## zinc-blende aluminum arsenide, P in an interstitial position (P_{i}), net charge -1 e
HSE06 results
remark: from a small supercell, whose images affect the defect strongly
minimum phosphorus–aluminum separation r_min: 2.25 Å
P–Al stretching force constant for the nearest Al atom: 10.0 eV/Å²
minimum phosphorus–arsenic separation r_min: 2.32 Å
P–As stretching force constant for the nearest As atom: 9.9 eV/Å²
phosphorus–aluminum separation for the 2nd to 3rd closest neighbouring aluminum atoms: 2.41 Å
bond-stretching force constant between phosphorus and each of its 2nd to 3rd closest aluminum atoms: 4.4 eV/Å²